Calculated properties

According to HSE, Cl_{Te} (site 2 of 4) in WSTe (Cm) (12.5% Cl) has a calculated energy of the lowest unoccupied state relative to the highest occupied state of 0.000 eV. At the GGA-PBEsol level, a neutral In vacancy in ScInTe2 (R3m) (28-atom cell, from the pure elements) shows a formation energy of 0.1 eV. At the HSE level, a neutral Mo vacancy (site 3 of 3) in NbMo3S2Se6 (P3m1) (36-atom cell) shows a near-Fermi-level density of states (DOS, window half-width ≈ 0.4 eV) of 0.270 states/eV per atom. At the HSE level, the Rh3GeBi2(100) surface (Cmc21) (11.6 Å film) shows a near-Fermi-level density of states (DOS, window half-width ≈ 0.2 eV) of 0.498 states/eV per atom. At the GGA-PBEsol level, Ta2NbCN2 (P3m1) (remark: without LO-TO splitting) shows an ω_max(Γ) of 682 cm-1. At the r²SCAN level, NbN (Pm-3m) shows a near-Fermi-level density of states (DOS, window half-width ≈ 0.4 eV) of 0.698 states/eV per atom. At the r²SCAN+D3(BJ) level, ordered GaSe0.75S0.25 (Pmc21) shows an a-axis length of 3.711 Å, a unit-cell parameter b of 6.423 Å and a c of 16.02 Å. According to B3LYP, Ag2ZnSnS4 (I-42m) has a calculated largest energy gap near the Fermi level of 1.632 eV and a calculated energy of the lowest unoccupied state relative to the highest occupied state of 1.632 eV. At the HSE level, Ag_{K} (q = 0) in K2AgVCl6 (P-3m1) (30-atom cell) shows a total spin moment per cell of 6 μB and a maximum local spin moment of 1.842 μB. According to HSE, the Sb2OS2(100) surface (Cmc21) (7.7 Å film) has a surface formation energy of 0.2 J m-2. According to SG4, Ba_{La} (q = 0) in BaLa2Se3 (P-3m1) (24-atom cell, from the pure elements) has a formation energy of 0.3 eV. At the GGA-PBEsol level, Se substituting for Te in La2BiTe (R-3m) (1 in 7) shows an energy of substitution of -0.6 eV.